Computed values

When a gain peak (mostly the Si-H stretch of SiH3 bonded to Si) in the infrared difference spectrum (after less before, reacting groups only, field normal to the surface, 20 cm-1 line width) of the step Si2H6(g) → Si2H5* + H* (at the two atoms of one dimer (bare Si and bare C)) on adsorbate-free Si(001)-(2x1) (slab model with a cell area of 2.4 nm²) is calculated with r²SCAN+rVV10 (remark: the product may have lower forms), the harmonic wavenumber is 2077 1/cm. We ran r²SCAN+rVV10 on a loss peak (mostly the O-H stretch of hydrogen-bonded OH bonded to Si) in the infrared difference spectrum (after less before, reacting groups only, field normal to the surface, 20 cm-1 line width) of the step O-SiHCl2* + H2O → O-SiHCl(OH)* + HCl (earlier: SiHCl3 binds at O-H and loses Cl as HCl) on amorphous SiO2 with 4.1 OH per nm² (1.5 nm² cell) (remark: such values missed their lab check in r2SCAN+rVV10; one small patch, and a learned potential made the glass; the product may have lower forms) and found that its harmonic wavenumber is 3554 1/cm.